Crystal	System	Theory	Remark	Quadrupole coupling C_Q of ¹⁷O [MHz]
a-InGaZnO$_4$ obtained at a quenching rate of 270 K ps⁻¹	O atom (bonded to 1 In, 1 Ga and 2 Zn at 1.91 to 2.19 Å), defect-free, quenched sample 2	HSE06 on r2SCAN geometries	such values missed their lab check; a learned potential made the glass	-2.51